When a (110)-oriented film of Co1 Ga1 Mn1 Pt1 (film thickness ~8 Å) is calculated with HSE06, the theoretical electronic band gap is 0.00 eV.